HfS$_{2}$Se$_{4}$TiZr [#8] | r2SCAN+D3(BJ) | mean distance from S to its 3 nearest neighbours 2.498 Å | mean distance from Se to its 3 nearest neighbours 2.642 Å
HfPtSTe$_{5}$Zr [#8] | r2SCAN+rVV10 | mean distance from S to its 3 nearest neighbours 2.499 Å | mean distance from Te to its 3 nearest neighbours 2.856 Å